{"compound": "ordered Ge₀.₄Si₀.₆", "space_group": "Cm, monoclinic", "system": "neutral Ge vacancy (next to 4 Ge), supercell size: 30 atoms", "method": "GFN1-xTB (tight binding)", "computed largest gap near E_F [eV]": 0.217, "computed occupied-unoccupied gap [eV]": 0.000}
{"compound": "hafnium zirconium carbide Hf₂ZrC₃", "space_group": "P-3m1, trigonal", "system": "(10-10) surface plane, 11.3 Å slab", "method": "PBEsol", "density of electronic states g(E) within roughly 0.2 eV on either side of the Fermi level [states/eV per atom]": 0.480}
{"compound": "Ga₂Se₂S", "space_group": "P1, triclinic", "system": "As-for-Se substitution (site 1 of 4), x_As = 25%", "method": "r2SCAN0", "computed occupied-unoccupied gap [eV]": 0.000}
{"compound": "2H-WSSe", "system": "isolated sheet, number of layers: 1", "method": "LDA", "remark": "doubtful", "electron affinity χ [eV]": 3.6}
{"compound": "HfNi4As2", "space_group": "P42/mnm", "system": "(001) surface, 3.8 Å film", "method": "PET-OMat-S (machine-learned potential)", "surface energy γ [J/m²]": 1.3}
{"compound": "inverse spinel magnesium orthotitanate", "space_group": "Imma, orthorhombic", "system": "neutral Mg-on-Ti antisite, 28 atoms per supercell, pure elements as reference", "method": "PBEsol", "remark": "doubtful: it includes the strain energy of another functional's geometry", "energy of formation [eV]": 6.6}
{"compound": "AuZn intermetallic", "space_group": "P6₃/mmc, hexagonal", "system": "neutral Zn vacancy, supercell size: 32 atoms", "method": "PBEsol", "remark": "doubtful: the k-mesh, or the interpolation on it, may be too coarse", "density of electronic states g(E) within roughly 0.4 eV on either side of the Fermi level [states/eV per atom]": 0.268}
{"compound": "MoAs", "space_group": "P63/mmc", "system": "neutral Mo vacancy (site 1 of 2), 32-atom cell, Mo-rich", "method": "r2SCAN", "energy of formation [eV]": 1.3}
{"compound": "NiCuAl₂ intermetallic", "space_group": "P4/mmm, tetragonal", "system": "Pt-for-Cu substitution, x_Pt = 25%", "method": "r2SCAN", "density of electronic states g(E) within roughly 0.4 eV on either side of the Fermi level [states/eV per atom]": 0.265}
{"compound": "ordered AlP₀.₆As₀.₄", "space_group": "Imm2, orthorhombic", "method": "r2SCAN", "mean atomic volume [Å^3/atom]": 21}
{"compound": "ScSb3Se2Te4", "system": "neutral Te-on-Se antisite (3-fold site) in a sheet, 20-atom cell", "method": "PBE", "remark": "doubtful", "electron affinity χ [eV]": 4.0}
{"compound": "indium monosulfide (InS)", "space_group": "P6₃/mmc, hexagonal", "system": "isolated sheet, N = 4 layers", "method": "PBEsol+D3(BJ)", "electron affinity χ [eV]": 4.8}
{"compound": "LiCoSc₂ intermetallic", "space_group": "Fm-3m, cubic", "system": "neutral Sc vacancy, 32 atoms per supercell, pure elements as reference", "method": "r2SCAN+rVV10", "energy of formation [eV]": 2.3}
{"compound": "indium gallium magnesium oxide InGaMgO₄", "space_group": "R3m, rhombohedral", "system": "(11-20) surface plane, 6.7 Å slab", "method": "PBEsol", "electron affinity χ [eV]": 4.3}
{"compound": "InAl3N3P", "space_group": "Cm", "method": "PBEsol", "density of electronic states g(E) within roughly 0.4 eV on either side of the Fermi level [states/eV per atom]": 0.092}
{"compound": "Zr₃CP", "space_group": "R3c, rhombohedral", "method": "PBE", "ρ [g/cc]": 5.862, "mean nearest-neighbour (NN) spacing [angstrom]": 2.368, "unit-cell parameter a [angstrom]": 6.139, "c-axis length [angstrom]": 16.49, "P–neighbour distance averaged over the 6 closest atoms [angstrom]": 2.542}
{"compound": "alpha-titanium nitride bromide", "system": "isolated sheet, N = 2 layers", "method": "PBE+D3(BJ)", "electron affinity χ [eV]": 5.6}
{"compound": "GaInNAs", "space_group": "P3m1, trigonal", "method": "PET-MAD-S 1.6 (machine-learned potential)", "wavenumber of the lowest-lying optical phonon at the Brillouin zone centre (negative if imaginary) [cm⁻¹]": 77.86}
{"compound": "SnGeSiN₄", "space_group": "P2₁/m, monoclinic", "method": "r2SCAN", "average electron effective mass [m_e]": 0.29}
{"compound": "MgPd6Au", "space_group": "P4/mmm", "method": "LDA", "density of electronic states g(E) within roughly 0.4 eV on either side of the Fermi level [states/eV per atom]": 0.886}
{"compound": "cobalt nickel silicide Co₃NiSi₈", "space_group": "Pmmm, orthorhombic", "system": "Pt-for-Co substitution (site 2 of 2), site fraction 1/6", "method": "LDA", "density of electronic states g(E) within roughly 0.4 eV on either side of the Fermi level [states/eV per atom]": 0.226}
{"compound": "LaBa₂SbO₆", "space_group": "C2/m, monoclinic", "method": "PBE+D3(BJ)", "bulk elastic modulus [GPa]": 117}
{"compound": "ordered AlP₀.₂₅Sb₀.₂₅As₀.₅", "space_group": "I-4, tetragonal", "system": "neutral Sb-on-P antisite, supercell size: 32 atoms", "method": "r2SCAN", "mean outward relaxation of the nearest neighbours around the defect [angstrom]": 0.199, "maximum host-atom displacement Δr_max [angstrom]": 0.200}
{"compound": "GeSi₂N₄", "space_group": "P2₁/m, monoclinic", "system": "neutral Cu interstitial, supercell size: 28 atoms", "method": "mBJ", "computed largest gap near E_F [eV]": 2.377, "computed occupied-unoccupied gap [eV]": 0.000}